Relaxed structures from a DFT study of CF adsorbed on bare cubic TaN(100), distorted

They can include metastable forms and reference structures, such as a clean host or a free molecule. Learned potentials proposed many of the starting structures, and made any amorphous part.

A slab (CFN48Ta48), relaxed in r2SCAN+rVV10 with the first 32 atoms held:
98
Lattice="12.4087 0 0 0 12.4087 0 0 0 22" pbc="T T F"
N 0 0 5
N 3.102 0 5
N 6.204 0 5
N 9.306 0 5
Ta 1.551 1.551 5
Ta 4.653 1.551 5
Ta 7.755 1.551 5
Ta 10.858 1.551 5
N 0 3.102 5
N 3.102 3.102 5
N 6.204 3.102 5
N 9.306 3.102 5
Ta 1.551 4.653 5
Ta 4.653 4.653 5
Ta 7.755 4.653 5
Ta 10.858 4.653 5
N 0 6.204 5
N 3.102 6.204 5
N 6.204 6.204 5
N 9.306 6.204 5
Ta 1.551 7.755 5
Ta 4.653 7.755 5
Ta 7.755 7.755 5
Ta 10.858 7.755 5
N 0 9.306 5
N 3.102 9.306 5
N 6.204 9.306 5
N 9.306 9.306 5
Ta 1.551 10.858 5
Ta 4.653 10.858 5
Ta 7.755 10.858 5
Ta 10.858 10.858 5
Ta 9.173 0.032 7.111
N 4.604 1.372 7.095
N 1.582 1.741 7.098
N 7.755 1.742 7.132
Ta 3.304 3.102 7.142
Ta 9.451 3.116 7.101
N 1.597 4.467 7.108
N 7.75 4.532 7.141
N 10.856 4.834 7.139
N 4.646 4.852 7.11
Ta 9.159 6.234 7.137
N 4.631 7.57 7.095
N 10.886 7.576 7.148
N 1.608 7.936 7.102
N 7.731 7.92 7.12
Ta 3.327 9.314 7.148
Ta 6.035 9.317 7.146
Ta 9.447 9.267 7.117
N 1.604 10.674 7.098
N 7.791 10.703 7.126
N 10.831 11.011 7.133
N 4.597 11.06 7.113
Ta 2.885 0.011 7.177
Ta 6.295 0.015 7.221
N 10.863 1.391 7.15
Ta 6.052 3.118 7.179
Ta 12.319 3.109 7.235
Ta 0.168 6.202 7.202
Ta 2.912 6.199 7.162
Ta 12.332 9.296 7.225
Ta 0.152 12.401 7.195
Ta 6.318 6.223 7.385
Ta 7.646 1.436 9.229
Ta 4.767 1.466 9.212
Ta 1.454 1.612 9.217
Ta 11.001 1.651 9.24
Ta 10.991 4.539 9.233
Ta 1.438 4.581 9.226
Ta 4.736 4.645 9.227
Ta 1.428 7.824 9.221
Ta 10.993 7.854 9.24
Ta 10.977 10.733 9.23
Ta 1.427 10.776 9.22
Ta 4.77 11.023 9.215
Ta 7.626 11.021 9.225
N 9.359 3.049 9.318
N 9.347 6.225 9.341
Ta 4.735 7.734 9.301
Ta 7.688 7.67 9.348
N 3.13 9.314 9.344
N 9.313 9.296 9.346
N 3.051 0 9.402
N 3.128 3.083 9.379
Ta 7.704 4.665 9.436
N 3.072 6.22 9.375
N 6.229 9.442 9.379
N 9.322 12.406 9.351
N 6.226 3.056 9.482
N 12.375 12.394 9.545
N 12.387 6.196 9.557
N 6.2 0.025 9.947
N 0.041 3.095 9.885
N 0.028 9.305 9.914
C 6.147 6.057 9.992
N 6.175 7.245 10.683
F 8.018 4.526 11.325

A slab (CFN48Ta48), relaxed in r2SCAN+rVV10 with the first 32 atoms held:
98
Lattice="12.4087 0 0 0 12.4087 0 0 0 22" pbc="T T F"
N 0 0 5
N 3.102 0 5
N 6.204 0 5
N 9.306 0 5
Ta 1.551 1.551 5
Ta 4.653 1.551 5
Ta 7.755 1.551 5
Ta 10.858 1.551 5
N 0 3.102 5
N 3.102 3.102 5
N 6.204 3.102 5
N 9.306 3.102 5
Ta 1.551 4.653 5
Ta 4.653 4.653 5
Ta 7.755 4.653 5
Ta 10.858 4.653 5
N 0 6.204 5
N 3.102 6.204 5
N 6.204 6.204 5
N 9.306 6.204 5
Ta 1.551 7.755 5
Ta 4.653 7.755 5
Ta 7.755 7.755 5
Ta 10.858 7.755 5
N 0 9.306 5
N 3.102 9.306 5
N 6.204 9.306 5
N 9.306 9.306 5
Ta 1.551 10.858 5
Ta 4.653 10.858 5
Ta 7.755 10.858 5
Ta 10.858 10.858 5
Ta 0.162 0 7.117
N 4.723 1.356 7.109
N 1.548 1.725 7.144
N 7.703 1.738 7.102
Ta 12.267 3.111 7.123
N 1.56 4.475 7.143
N 7.709 4.478 7.106
N 10.857 4.822 7.138
N 4.643 4.854 7.096
Ta 0.15 6.204 7.101
Ta 6.388 6.204 7.144
N 4.644 7.554 7.096
N 10.859 7.586 7.138
N 1.559 7.933 7.143
N 7.708 7.931 7.106
Ta 12.267 9.298 7.123
N 1.548 10.684 7.144
N 7.704 10.67 7.102
N 4.721 11.052 7.108
Ta 3.022 0 7.229
Ta 6.438 -0.001 7.163
Ta 9.179 0 7.179
N 10.885 1.379 7.152
Ta 3.254 3.087 7.198
Ta 6.005 3.112 7.152
Ta 9.387 3.092 7.214
Ta 9.149 6.205 7.186
Ta 3.254 9.321 7.198
Ta 6.006 9.296 7.151
Ta 9.388 9.317 7.213
N 10.885 11.03 7.151
Ta 2.922 6.204 7.287
Ta 1.665 1.439 9.238
Ta 4.541 1.501 9.219
Ta 7.859 1.637 9.228
Ta 10.714 1.654 9.249
Ta 10.666 4.494 9.238
Ta 4.624 4.602 9.19
Ta 7.862 4.554 9.218
Ta 4.624 7.806 9.189
Ta 7.861 7.854 9.218
Ta 10.665 7.915 9.238
Ta 7.858 10.773 9.227
Ta 10.713 10.755 9.249
Ta 4.541 10.907 9.218
Ta 1.663 10.971 9.239
N 0.008 0 9.35
N 6.222 0 9.346
Ta 1.691 4.717 9.331
N 6.254 6.204 9.333
N 12.255 6.205 9.299
Ta 1.692 7.691 9.33
N 6.177 3.068 9.431
N 12.383 3.109 9.352
N 6.177 9.34 9.431
N 12.382 9.3 9.351
N 9.325 0 9.548
N 9.3 6.204 9.5
N 3.062 3.11 9.59
N 3.304 6.204 9.599
N 3.061 9.299 9.588
N 3.14 0 9.879
N 9.26 3.072 9.974
N 9.26 9.338 9.971
C 0.639 6.204 10.506
F 12.223 6.205 11.64

A slab (CFN48Ta48), relaxed in r2SCAN+rVV10 with the first 32 atoms held:
98
Lattice="12.4087 0 0 0 12.4087 0 0 0 22" pbc="T T F"
N 0 0 5
N 3.102 0 5
N 6.204 0 5
N 9.306 0 5
Ta 1.551 1.551 5
Ta 4.653 1.551 5
Ta 7.755 1.551 5
Ta 10.858 1.551 5
N 0 3.102 5
N 3.102 3.102 5
N 6.204 3.102 5
N 9.306 3.102 5
Ta 1.551 4.653 5
Ta 4.653 4.653 5
Ta 7.755 4.653 5
Ta 10.858 4.653 5
N 0 6.204 5
N 3.102 6.204 5
N 6.204 6.204 5
N 9.306 6.204 5
Ta 1.551 7.755 5
Ta 4.653 7.755 5
Ta 7.755 7.755 5
Ta 10.858 7.755 5
N 0 9.306 5
N 3.102 9.306 5
N 6.204 9.306 5
N 9.306 9.306 5
Ta 1.551 10.858 5
Ta 4.653 10.858 5
Ta 7.755 10.858 5
Ta 10.858 10.858 5
Ta 2.962 0.006 7.112
N 10.809 1.349 7.105
N 4.685 1.417 7.112
N 7.791 1.718 7.111
Ta 3.22 3.096 7.113
Ta 9.524 3.099 7.132
N 1.534 4.473 7.131
N 7.805 4.483 7.132
N 10.811 4.849 7.106
Ta 2.959 6.177 7.106
Ta 9.082 6.209 7.145
N 4.629 7.585 7.129
N 10.817 7.566 7.094
N 7.783 7.943 7.093
Ta 3.23 9.314 7.111
N 1.548 10.697 7.139
N 7.792 10.655 7.099
N 10.825 11.032 7.094
Ta 9.088 12.392 7.138
Ta 0.088 0.003 7.243
Ta 6.358 0.007 7.2
N 1.535 1.717 7.15
Ta 12.248 3.097 7.179
N 4.66 4.77 7.155
Ta 0.086 6.207 7.235
Ta 6.345 6.171 7.187
N 1.562 7.913 7.152
Ta 6.102 9.31 7.23
Ta 9.512 9.301 7.159
Ta 12.249 9.3 7.209
N 4.632 11.033 7.152
Ta 6.152 3.128 7.375
Ta 1.401 1.453 9.245
Ta 10.964 1.477 9.209
Ta 4.649 1.629 9.23
Ta 10.966 4.732 9.207
Ta 1.402 4.776 9.231
Ta 1.409 7.656 9.245
Ta 10.949 7.699 9.213
Ta 4.766 7.877 9.23
Ta 7.627 7.856 9.209
Ta 4.779 10.741 9.249
Ta 7.627 10.763 9.215
Ta 10.962 10.925 9.215
Ta 1.432 10.98 9.238
Ta 7.655 1.605 9.315
N 3.017 3.102 9.323
N 9.422 3.106 9.275
N 9.261 6.199 9.343
N 3.045 6.261 9.319
Ta 7.625 4.554 9.357
N 3.103 9.318 9.351
N 9.337 9.307 9.385
N 3.072 12.4 9.371
N 9.268 12.407 9.352
N 0.009 3.107 9.532
Ta 4.636 4.571 9.459
N 6.184 6.218 9.481
N 6.168 12.392 9.536
N 0.023 9.316 9.552
N 12.359 6.228 9.89
N 6.214 9.304 9.926
N 12.368 12.397 9.893
C 6.038 3.039 10.049
N 7.222 3.047 10.734
F 4.362 4.802 11.341

A slab (CFN48Ta48), relaxed in r2SCAN+rVV10 with the first 32 atoms held:
98
Lattice="12.4087 0 0 0 12.4087 0 0 0 22" pbc="T T F"
N 0 0 5
N 3.102 0 5
N 6.204 0 5
N 9.306 0 5
Ta 1.551 1.551 5
Ta 4.653 1.551 5
Ta 7.755 1.551 5
Ta 10.858 1.551 5
N 0 3.102 5
N 3.102 3.102 5
N 6.204 3.102 5
N 9.306 3.102 5
Ta 1.551 4.653 5
Ta 4.653 4.653 5
Ta 7.755 4.653 5
Ta 10.858 4.653 5
N 0 6.204 5
N 3.102 6.204 5
N 6.204 6.204 5
N 9.306 6.204 5
Ta 1.551 7.755 5
Ta 4.653 7.755 5
Ta 7.755 7.755 5
Ta 10.858 7.755 5
N 0 9.306 5
N 3.102 9.306 5
N 6.204 9.306 5
N 9.306 9.306 5
Ta 1.551 10.858 5
Ta 4.653 10.858 5
Ta 7.755 10.858 5
Ta 10.858 10.858 5
N 4.626 1.374 7.106
N 10.846 1.36 7.143
N 1.591 1.712 7.102
Ta 3.343 3.113 7.144
Ta 9.462 3.102 7.108
N 1.614 4.44 7.098
N 7.799 4.584 7.112
N 4.638 4.847 7.107
N 10.861 4.834 7.118
Ta 2.906 6.199 7.143
Ta 9.242 6.338 7.137
N 4.634 7.575 7.094
N 10.987 7.606 7.129
N 1.607 7.94 7.112
N 7.623 7.872 7.097
Ta 9.372 9.156 7.136
Ta 3.314 9.335 7.148
N 1.599 10.675 7.103
N 7.785 10.664 7.15
N 10.8 10.932 7.134
N 4.61 11.077 7.107
Ta 9.156 12.404 7.101
Ta 6.303 0.003 7.231
N 7.78 1.738 7.151
Ta 6.069 3.147 7.197
Ta 12.329 3.084 7.219
Ta 0.198 6.191 7.176
Ta 6.031 9.314 7.213
Ta 0.138 12.379 7.19
Ta 2.888 12.396 7.152
Ta 12.355 9.305 7.267
Ta 6.279 6.176 7.4
Ta 7.636 1.413 9.244
Ta 4.779 1.478 9.217
Ta 1.416 1.617 9.218
Ta 10.971 1.664 9.238
Ta 1.424 4.535 9.212
Ta 11.004 4.543 9.217
Ta 4.701 7.732 9.226
Ta 1.443 7.84 9.23
Ta 10.995 7.839 9.233
Ta 10.967 10.724 9.236
Ta 1.426 10.775 9.229
Ta 4.768 10.935 9.223
Ta 7.625 10.984 9.247
N 3.07 0.006 9.35
N 3.079 3.021 9.309
N 9.325 3.115 9.347
N 3.036 6.199 9.318
N 9.473 6.185 9.282
Ta 7.726 7.698 9.333
N 9.302 12.404 9.346
Ta 4.667 4.725 9.428
Ta 7.682 4.737 9.366
N 3.116 9.343 9.389
N 9.298 9.307 9.377
N 6.285 3.089 9.501
N 0.015 6.197 9.521
N 12.349 12.387 9.53
N 6.252 9.324 9.551
N 6.174 -0.001 9.913
N 0.015 3.075 9.93
N 0.023 9.306 9.916
C 6.057 6.266 10.009
N 7.261 6.244 10.69
F 4.422 4.468 11.317

A slab (CFN48Ta48), relaxed in r2SCAN+rVV10 with the first 32 atoms held:
98
Lattice="12.4087 0 0 0 12.4087 0 0 0 22" pbc="T T F"
N 0 0 5
N 3.102 0 5
N 6.204 0 5
N 9.306 0 5
Ta 1.551 1.551 5
Ta 4.653 1.551 5
Ta 7.755 1.551 5
Ta 10.858 1.551 5
N 0 3.102 5
N 3.102 3.102 5
N 6.204 3.102 5
N 9.306 3.102 5
Ta 1.551 4.653 5
Ta 4.653 4.653 5
Ta 7.755 4.653 5
Ta 10.858 4.653 5
N 0 6.204 5
N 3.102 6.204 5
N 6.204 6.204 5
N 9.306 6.204 5
Ta 1.551 7.755 5
Ta 4.653 7.755 5
Ta 7.755 7.755 5
Ta 10.858 7.755 5
N 0 9.306 5
N 3.102 9.306 5
N 6.204 9.306 5
N 9.306 9.306 5
Ta 1.551 10.858 5
Ta 4.653 10.858 5
Ta 7.755 10.858 5
Ta 10.858 10.858 5
Ta 2.891 0.018 7.149
N 4.612 1.358 7.115
N 10.831 1.409 7.118
N 1.555 1.749 7.098
Ta 3.291 3.084 7.139
Ta 9.432 3.156 7.128
N 1.564 4.463 7.136
N 7.718 4.503 7.131
N 4.624 4.83 7.094
N 10.899 4.838 7.109
Ta 2.879 6.189 7.132
Ta 9.173 6.176 7.109
N 4.619 7.566 7.096
N 10.852 7.601 7.115
N 7.76 7.89 7.129
N 1.619 7.953 7.102
Ta 3.323 9.325 7.143
Ta 9.444 9.317 7.116
N 1.599 10.688 7.11
N 10.853 11.033 7.15
N 4.616 11.057 7.107
Ta 9.157 12.392 7.105
Ta 0.142 0.009 7.21
Ta 6.293 0 7.238
N 7.784 1.724 7.153
Ta 6.055 3.106 7.218
Ta 0.172 6.216 7.163
Ta 6.064 9.284 7.222
Ta 12.331 9.32 7.227
N 7.756 10.678 7.152
Ta 12.312 3.125 7.284
Ta 6.304 6.201 7.338
Ta 7.622 1.432 9.248
Ta 4.768 1.492 9.223
Ta 1.455 1.552 9.209
Ta 10.923 1.633 9.217
Ta 10.972 4.57 9.212
Ta 4.702 4.692 9.219
Ta 4.696 7.71 9.222
Ta 1.427 7.862 9.21
Ta 10.989 7.864 9.215
Ta 10.98 10.739 9.248
Ta 1.424 10.778 9.229
Ta 4.758 10.908 9.222
Ta 7.631 10.986 9.249
N 3.118 3.06 9.339
N 3.043 6.229 9.294
N 9.434 6.213 9.265
N 9.3 0.002 9.357
N 9.299 3.115 9.371
Ta 1.468 4.59 9.411
Ta 7.68 4.732 9.354
Ta 7.685 7.675 9.35
N 3.111 9.336 9.381
N 9.31 9.294 9.353
N 3.069 12.398 9.377
N 12.394 6.221 9.475
N 6.249 3.094 9.568
N 6.26 9.315 9.567
N 12.353 12.402 9.564
N 12.401 3.032 9.734
N 0.011 9.314 9.939
N 6.157 12.405 9.886
C 5.99 6.206 10.07
N 7.22 6.208 10.698
F 1.657 4.675 11.311

A slab (CFN48Ta48), relaxed in r2SCAN+rVV10 with the first 32 atoms held:
98
Lattice="12.4087 0 0 0 12.4087 0 0 0 22" pbc="T T F"
N 0 0 5
N 3.102 0 5
N 6.204 0 5
N 9.306 0 5
Ta 1.551 1.551 5
Ta 4.653 1.551 5
Ta 7.755 1.551 5
Ta 10.858 1.551 5
N 0 3.102 5
N 3.102 3.102 5
N 6.204 3.102 5
N 9.306 3.102 5
Ta 1.551 4.653 5
Ta 4.653 4.653 5
Ta 7.755 4.653 5
Ta 10.858 4.653 5
N 0 6.204 5
N 3.102 6.204 5
N 6.204 6.204 5
N 9.306 6.204 5
Ta 1.551 7.755 5
Ta 4.653 7.755 5
Ta 7.755 7.755 5
Ta 10.858 7.755 5
N 0 9.306 5
N 3.102 9.306 5
N 6.204 9.306 5
N 9.306 9.306 5
Ta 1.551 10.858 5
Ta 4.653 10.858 5
Ta 7.755 10.858 5
Ta 10.858 10.858 5
N 1.515 4.55 7.047
Ta 2.897 0.022 7.144
N 10.78 1.384 7.099
N 4.609 1.468 7.087
N 1.555 1.766 7.116
N 7.733 1.788 7.096
Ta 9.471 3.147 7.138
N 7.798 4.618 7.09
N 10.957 4.842 7.114
N 4.676 7.641 7.055
N 11.02 7.582 7.119
N 1.642 7.815 7.088
N 7.61 7.771 7.112
Ta 9.443 9.206 7.132
N 7.822 10.638 7.135
N 1.574 10.674 7.136
N 10.772 10.954 7.112
N 4.567 11.085 7.107
Ta 6.273 0.008 7.176
Ta 9.085 0.027 7.164
Ta 12.249 3.1 7.17
Ta 6.05 3.247 7.162
Ta 3.256 3.253 7.19
Ta 3.243 6.009 7.177
Ta 6.061 6.011 7.16
Ta 9.313 6.256 7.223
Ta 3.274 9.323 7.164
Ta 12.314 9.278 7.171
Ta 6.065 9.354 7.169
Ta 0.067 12.403 7.209
Ta 0.224 6.215 7.404
Ta 10.955 1.445 9.216
Ta 1.421 1.466 9.223
Ta 4.769 1.472 9.186
Ta 7.661 1.455 9.195
Ta 10.675 4.728 9.24
Ta 7.845 4.774 9.199
Ta 7.849 7.642 9.204
Ta 4.644 7.922 9.163
Ta 7.63 10.942 9.237
Ta 4.772 10.986 9.212
Ta 10.97 10.973 9.218
N 3.074 3.062 9.332
Ta 4.665 4.633 9.336
N 3.225 6.303 9.317
Ta 10.677 7.672 9.259
Ta 1.422 10.995 9.252
N 3.081 0.02 9.42
N 9.283 3.035 9.398
N 6.269 3.095 9.391
N 12.383 3.144 9.419
Ta 1.506 4.854 9.42
N 6.231 6.256 9.385
Ta 1.474 7.615 9.427
N 12.38 9.297 9.434
N 3.105 9.374 9.372
N 9.279 9.363 9.383
N 9.289 12.389 9.446
N 12.174 6.215 9.521
N 6.243 9.3 9.501
N 6.207 0.03 9.903
N 12.393 0.017 9.932
N 9.278 6.213 9.953
C 1.557 6.074 11.22
F 4.689 4.638 11.291
N 1.593 7.199 11.628

A slab (CFN48Ta48), relaxed in rev-vdW-DF2 with the first 32 atoms held:
98
Lattice="12.4534 0 0 0 12.4534 0 0 0 22.0792" pbc="T T F"
N 0 0 5.018
N 3.113 0 5.018
N 6.226 0 5.018
N 9.339 0 5.018
Ta 1.557 1.557 5.018
Ta 4.67 1.557 5.018
Ta 7.783 1.557 5.018
Ta 10.897 1.557 5.018
N 0 3.113 5.018
N 3.113 3.113 5.018
N 6.226 3.113 5.018
N 9.339 3.113 5.018
Ta 1.557 4.67 5.018
Ta 4.67 4.67 5.018
Ta 7.783 4.67 5.018
Ta 10.897 4.67 5.018
N 0 6.226 5.018
N 3.113 6.226 5.018
N 6.226 6.226 5.018
N 9.339 6.226 5.018
Ta 1.557 7.783 5.018
Ta 4.67 7.783 5.018
Ta 7.783 7.783 5.018
Ta 10.897 7.783 5.018
N 0 9.339 5.018
N 3.113 9.339 5.018
N 6.226 9.339 5.018
N 9.339 9.339 5.018
Ta 1.557 10.897 5.018
Ta 4.67 10.897 5.018
Ta 7.783 10.897 5.018
Ta 10.897 10.897 5.018
N 7.758 1.729 7.144
N 7.755 4.498 7.144
N 4.677 4.852 7.14
Ta 0.152 6.226 7.148
N 4.678 7.601 7.14
N 7.754 7.956 7.144
N 7.759 10.724 7.144
Ta 0.152 0 7.164
Ta 6.431 -0.001 7.184
Ta 9.227 0 7.22
N 4.713 1.364 7.156
N 10.92 1.39 7.176
N 1.557 1.726 7.161
Ta 3.255 3.098 7.226
Ta 6.06 3.106 7.182
Ta 9.431 3.102 7.236
Ta 12.319 3.121 7.168
N 1.566 4.5 7.172
N 10.902 4.836 7.162
Ta 6.402 6.226 7.169
Ta 9.2 6.227 7.217
N 10.904 7.617 7.162
N 1.565 7.952 7.172
Ta 6.061 9.347 7.181
Ta 12.319 9.332 7.168
Ta 3.255 9.354 7.226
Ta 9.432 9.352 7.235
N 1.557 10.728 7.161
N 4.711 11.089 7.155
N 10.92 11.064 7.175
Ta 3.017 0 7.26
Ta 2.955 6.226 7.283
Ta 4.647 4.613 9.244
Ta 4.647 7.84 9.243
Ta 1.631 1.485 9.266
Ta 4.588 1.559 9.266
Ta 7.858 1.606 9.27
Ta 10.775 1.634 9.287
Ta 10.717 4.518 9.267
Ta 7.863 4.591 9.26
Ta 7.862 7.862 9.26
Ta 10.716 7.936 9.267
Ta 7.857 10.849 9.269
Ta 10.774 10.819 9.287
Ta 4.588 10.894 9.265
Ta 1.63 10.97 9.267
N 6.242 0 9.41
N 12.447 0 9.411
N 12.437 3.124 9.414
Ta 1.703 4.708 9.361
N 6.278 6.226 9.384
N 12.291 6.227 9.363
Ta 1.704 7.745 9.36
N 12.436 9.329 9.413
N 6.205 3.084 9.492
N 9.33 6.226 9.535
N 6.205 9.369 9.492
N 9.347 0 9.601
N 3.082 3.117 9.64
N 3.301 6.226 9.589
N 3.081 9.337 9.638
N 3.15 0 9.737
N 9.283 3.075 9.905
N 9.283 9.38 9.902
C 0.664 6.226 10.543
F 12.345 6.227 11.719

A slab (CFN48Ta48), relaxed in vdW-DF2 with the first 32 atoms held:
98
Lattice="12.7711 0 0 0 12.7711 0 0 0 22.6424" pbc="T T F"
N 0 0 5.146
N 3.193 0 5.146
N 6.385 0 5.146
N 9.578 0 5.146
Ta 1.596 1.596 5.146
Ta 4.789 1.596 5.146
Ta 7.981 1.596 5.146
Ta 11.175 1.596 5.146
N 0 3.193 5.146
N 3.193 3.193 5.146
N 6.385 3.193 5.146
N 9.578 3.193 5.146
Ta 1.596 4.789 5.146
Ta 4.789 4.789 5.146
Ta 7.981 4.789 5.146
Ta 11.175 4.789 5.146
N 0 6.385 5.146
N 3.193 6.385 5.146
N 6.385 6.385 5.146
N 9.578 6.385 5.146
Ta 1.596 7.981 5.146
Ta 4.789 7.981 5.146
Ta 7.981 7.981 5.146
Ta 11.175 7.981 5.146
N 0 9.578 5.146
N 3.193 9.578 5.146
N 6.385 9.578 5.146
N 9.578 9.578 5.146
Ta 1.596 11.175 5.146
Ta 4.789 11.175 5.146
Ta 7.981 11.175 5.146
Ta 11.175 11.175 5.146
Ta 0.171 0 7.326
N 4.875 1.396 7.325
N 7.911 1.787 7.32
Ta 12.63 3.213 7.332
N 7.915 4.609 7.333
N 4.772 4.998 7.321
Ta 0.139 6.385 7.337
N 4.773 7.772 7.321
N 7.914 8.162 7.333
Ta 12.63 9.558 7.332
N 7.912 10.984 7.32
N 4.873 11.374 7.324
Ta 6.643 -0.001 7.377
Ta 9.448 0 7.396
N 11.214 1.427 7.387
N 1.58 1.777 7.388
Ta 3.351 3.17 7.407
Ta 6.156 3.204 7.365
N 1.604 4.612 7.368
N 11.162 4.958 7.365
Ta 6.581 6.385 7.356
Ta 9.404 6.386 7.389
N 11.164 7.812 7.365
N 1.603 8.158 7.368
Ta 3.351 9.6 7.407
Ta 6.157 9.566 7.364
N 1.58 10.994 7.388
N 11.214 11.344 7.386
Ta 3.13 0 7.468
Ta 9.64 3.177 7.463
Ta 3.003 6.385 7.53
Ta 9.641 9.594 7.462
Ta 4.661 1.516 9.528
Ta 8.108 1.702 9.536
Ta 10.95 4.617 9.543
Ta 4.751 4.742 9.489
Ta 8.103 4.667 9.526
Ta 4.751 8.028 9.488
Ta 8.102 8.103 9.526
Ta 10.949 8.154 9.543
Ta 8.107 11.07 9.535
Ta 4.661 11.255 9.527
N 0.059 0 9.598
N 6.391 0 9.582
Ta 1.748 1.45 9.555
Ta 11.015 1.734 9.559
N 12.712 3.219 9.601
Ta 1.766 4.845 9.63
N 6.426 6.385 9.557
N 12.572 6.386 9.589
Ta 1.767 7.925 9.629
N 12.711 9.552 9.6
Ta 11.014 11.038 9.559
Ta 1.747 11.322 9.556
N 6.362 3.16 9.664
N 6.362 9.61 9.664
N 9.615 0 9.803
N 9.546 6.385 9.758
N 3.151 3.199 9.868
N 3.409 6.385 9.908
N 3.151 9.572 9.866
N 3.241 0 10.261
N 9.526 3.162 10.315
N 9.526 9.611 10.312
C 0.646 6.385 10.749
F 12.637 6.386 11.972

A slab (CFN48Ta48), relaxed in RPBE with the first 32 atoms held:
98
Lattice="12.5552 0 0 0 12.5552 0 0 0 22.2596" pbc="T T F"
N 0 0 5.059
N 3.139 0 5.059
N 6.277 0 5.059
N 9.416 0 5.059
Ta 1.569 1.569 5.059
Ta 4.708 1.569 5.059
Ta 7.846 1.569 5.059
Ta 10.986 1.569 5.059
N 0 3.139 5.059
N 3.139 3.139 5.059
N 6.277 3.139 5.059
N 9.416 3.139 5.059
Ta 1.569 4.708 5.059
Ta 4.708 4.708 5.059
Ta 7.846 4.708 5.059
Ta 10.986 4.708 5.059
N 0 6.277 5.059
N 3.139 6.277 5.059
N 6.277 6.277 5.059
N 9.416 6.277 5.059
Ta 1.569 7.846 5.059
Ta 4.708 7.846 5.059
Ta 7.846 7.846 5.059
Ta 10.986 7.846 5.059
N 0 9.416 5.059
N 3.139 9.416 5.059
N 6.277 9.416 5.059
N 9.416 9.416 5.059
Ta 1.569 10.986 5.059
Ta 4.708 10.986 5.059
Ta 7.846 10.986 5.059
Ta 10.986 10.986 5.059
Ta 0.162 0 7.214
N 4.765 1.373 7.204
N 11.019 1.397 7.234
N 1.562 1.745 7.221
N 7.805 1.745 7.192
Ta 6.098 3.136 7.24
Ta 12.416 3.153 7.218
N 1.577 4.537 7.232
N 7.804 4.536 7.194
N 4.706 4.896 7.188
N 10.986 4.879 7.221
Ta 0.147 6.277 7.203
Ta 6.453 6.277 7.23
N 4.706 7.658 7.188
N 10.987 7.675 7.221
N 1.576 8.018 7.232
N 7.804 8.019 7.194
Ta 6.098 9.419 7.24
Ta 12.416 9.402 7.218
N 1.562 10.81 7.221
N 7.806 10.809 7.191
N 4.765 11.181 7.204
N 11.02 11.157 7.234
Ta 3.057 0 7.297
Ta 6.495 -0.001 7.253
Ta 9.304 -0.001 7.267
Ta 3.278 3.121 7.273
Ta 9.495 3.126 7.276
Ta 9.267 6.277 7.269
Ta 3.278 9.434 7.274
Ta 9.495 9.428 7.276
Ta 2.97 6.277 7.351
Ta 1.673 1.474 9.334
Ta 4.61 1.549 9.329
Ta 7.939 1.645 9.337
Ta 10.785 4.544 9.337
Ta 7.938 4.609 9.325
Ta 4.685 4.651 9.301
Ta 4.685 7.905 9.301
Ta 7.938 7.946 9.324
Ta 10.785 8.01 9.337
Ta 7.938 10.91 9.337
Ta 4.61 11.005 9.329
Ta 1.673 11.082 9.334
Ta 10.84 1.667 9.352
Ta 1.727 4.753 9.435
Ta 1.727 7.802 9.435
Ta 10.84 10.887 9.352
N 0.019 0 9.482
N 6.295 0 9.482
N 12.522 3.147 9.482
N 6.33 6.277 9.459
N 12.374 6.277 9.458
N 12.522 9.407 9.482
N 6.25 3.106 9.577
N 9.394 6.277 9.613
N 6.249 9.449 9.577
N 9.429 0 9.677
N 3.107 3.146 9.734
N 3.344 6.277 9.691
N 3.107 9.409 9.734
N 3.181 0 9.921
N 9.363 3.104 10.066
N 9.362 9.45 10.065
C 0.681 6.277 10.618
F 12.507 6.277 11.837
